Calculated properties

- CuCo<sub>2</sub>O<sub>4</sub> in I4<sub>1</sub>/amd: r²SCAN+U shifted to the HSE06 gap computed energy difference ΔE (absorption onset minus band gap) 0.14 eV, lowest photon energy with direct absorption coefficient α<sub>dir</sub> ≥ 10 μm⁻¹ 2.96 eV, 589 nm absorption coefficient due to k-conserving transitions 0.00 per μm, theoretical maximum power conversion efficiency of a 0.5 μm thick solar cell from direct absorption 9.6 %
- MnW3(PO4)6 in R3: r²SCAN+U shifted to the HSE06 gap n<sub>o</sub>(589 nm) 1.55, refractive index n<sub>c</sub> at 589 nm 1.64
- Sc<sub>4</sub>NBrCl<sub>4</sub> in C2/m: r²SCAN average Sc Bader charge 1.56 e, average N Bader charge -2.22 e, average Br Bader charge -0.79 e, average Cl Bader charge -0.81 e
- Sr<sub>2</sub>AcNbO<sub>6</sub> in P2<sub>1</sub>/c: r²SCAN d<sub>NN</sub>(Nb–O) 2.00 Å, d<sub>NN</sub>(Ac–O) 2.45 Å, d<sub>NN</sub>(Sr–O) 2.49 Å